crystal & symmetry & case & functional & remark & result \\
\hline
cubic RuSi & Pm$\bar{3}$m, no. 221 & vacancy-mediated chromium diffusion, on the Si sublattice, in a pair with one Si vacancy & optB86b-vdW on r2SCAN geometries & not checked against measurements & vacancy–solute binding energy, positive for attraction 0.06 eV \\
gas-phase dissociative electron attachment e⁻ + S(OtBu)2 → S(OtBu) + OtBu⁻ & - & - & r2SCAN-D4//ωB97X-D3(BJ) & not checked against measurements & minimum energy thermochemically required for the reaction at 0 K 0.87 eV \\
H-terminated Si(111) with one H per top-layer Si atom & - & etch step Cl2(g) → Cl (on a further Si) + Cl (on a further Si), with the surface's Si-Si and Si-Si parted, and Si-H formed (the first reaction of Cl2 near the Ge-Si back bond of (*Si)GeCl3), in-plane supercell area: 1.15 nm2 & transition-state theory on r2SCAN+rVV10 & this method missed its lab check on barriers; another bond may react more easily & log10(rate/s⁻¹) per free site, from the gas at 1 Torr and 25 °C -4.9; log10(rate/s⁻¹) per free site, from the gas at 1 Torr and 250 °C -1.8; log10(rate/s⁻¹) per free site, from the gas at 1 Torr and 600 °C 0.0; log10 of the unimolecular rate constant in s⁻¹ at 25 °C, adsorbed state to transition state 1.0; log10 of the unimolecular rate constant in s⁻¹ at 250 °C, adsorbed state to transition state 5.6; log10 of the unimolecular rate constant in s⁻¹ at 600 °C, adsorbed state to transition state 8.1 \\
bare (010)-oriented β-Ga$_{2}$O$_{3}$ surface & - & surface O atom (bonded to 2 Ga, and to Ga of the adsorbate; level with the adsorbate-free surface's top heavy atom) beside reacted GaMe3 (split into C2H6Ga (on O) and CH3 (on Ga)), adsorbate coverage of 0.73 per nm² & r2SCAN ΔSCF on r2SCAN+rVV10 geometries & its lab check passed, but had no case like this; the surface is metastable, as it has a lower form; other products may be lower & binding energy E$_{b}$ of the oxygen 1s level with respect to the vacuum level of the surface without adsorbates (calibrated to one measured line) 536.25 eV; O 1s relative binding energy (substrate line set to zero) -0.09 eV; initial-state term of ΔE$_{B}$(O 1s) relative to the substrate line -0.08 eV; final-state term of ΔE$_{B}$(O 1s) relative to the substrate peak -0.01 eV \\
bixbyite In2O3 & Ia-3 & Ir on In's site, charge +2, spin 1, on the In site with 6 O at a mean 2.18 Å, about Ci symmetry, nucleus: Ir with 6 O at 1.90 to 2.02 Å, part of the defect and with the most spin & HSE06 hybrid DFT & - & Voronoi spin population of the atom 1.258 electrons; s-projected spin magnetization within the atom's PAW sphere 0.082 electrons; l = 1 component of the spin population in the atom's PAW sphere 0.008 electrons; d-orbital spin population in the atom's PAW sphere 1.270 electrons \\
aqueous-phase reaction of Si(OH)$_{3}$-OH with water that breaks the Si–O bond & - & associative pathway in pure water, 4 extra explicit H2O & PBE0-D3(BJ)/SMD//B3LYP-D4 & this method missed its lab check; in ωB97M-V/SMD it lies below a neighboring minimum, so is no barrier from that side & Gibbs free energy of the first transition state (Si-O bond formation and H transfer) relative to the separated reactants at 25 °C 74.7 kJ mol⁻¹; ΔG‡ of TS2 (2 H transfers) measured from the separated reactants at 25 °C 80.3 kJ mol⁻¹ \\
O/TiSi(210) (Si–Ti-terminated surface) & - & axes b < c < a, the most weakly bound atom of an adsorbed layer of 10.3 O atoms/nm² (10 per cell), with the others left on the surface, most stable site & rev-vdW-DF2 & - & O vibrational frequency (lowest of three modes, frozen lattice) 312 1/cm; frequency ν of the second stiffest of the three localized O modes with the host held fixed 433 1/cm; highest of three vibrational eigenfrequencies with only the O atom free to move 569 1/cm \\
homogeneous gas reaction in which PtHCl(CO)$_{2}$ and AlH$_{3}$ swap ligands to yield PtH$_{2}$(CO)$_{2}$ and AlH$_{2}$Cl & - & - & ωB97M-V//ωB97X-D3(BJ) & not checked against measurements & heat of reaction ΔH at 298 K -121.4 kJ mol⁻¹; ΔG$_{rxn}$ (100 °C, 1 bar) -125.8 kJ mol⁻¹; ΔG$_{rxn}$ (200 °C, 1 bar) -127.4 kJ mol⁻¹; ΔG$_{rxn}$ (300 °C, 1 bar) -129.0 kJ mol⁻¹; ΔG$_{rxn}$ (400 °C, 1 bar) -130.6 kJ mol⁻¹ \\
ZrCp(NMe2)3 adsorbed on GaN(0001), with OH on three in four of the top Ga atoms and H2O on the rest & - & adsorbed as the whole molecule, 0.95 per square nanometre & RPBE-D3//r2SCAN+rVV10 & not checked against measurements; the slab has an unscreened polarization field; the surface is metastable, as it has a lower form & energy of adsorption, negative when adsorption is favorable -0.77 eV \\
hydroxylated α-Al2O3(0001), with 15.3 bridging OH per nm² & - & C atom (bonded to 2 H and 2 C; one of 2 alike) of intact adsorbed Mg(EtCp)2, coverage 0.73 per nm² & PBEsol ΔSCF on r2SCAN+rVV10 geometries & its lab check passed, but had no case like this; partly dissociated, with a bond stretched by over 18% & binding energy E$_{b}$ of the carbon 1s level with respect to the vacuum level of the surface without adsorbates (calibrated to one measured line) 288.22 eV \\
wurtzite InN & - & Li$_{\mathrm{i}}$ center, μ$_{i}$ = μ$_{i}$(pure element) for every species & HSE06 hybrid DFT & an unsure finite-size correction; a lower state may be missing; not checked against measurements & formation energy ΔE$_{f}$ with the Fermi level at the center of the bandgap -1.28 eV; most stable charge state with the Fermi level at midgap 1 e; E$_{f}$(q = +1, E$_{F}$ = E$_{VBM}$) -1.61 eV \\
SiC & F-43m & Nb on Si's site at the Si core of the 30° Shockley partial, Burgers vector 1/6⟨112⟩, line along ⟨110⟩, glide plane (111), core structure: glide set, with its core atoms paired along the line, one defect per 12.3 Å of line & r2SCAN meta-GGA & not checked against measurements & charge transition level ε(+1/0) at the dislocation core, relative to the bulk VBM 1.47 eV \\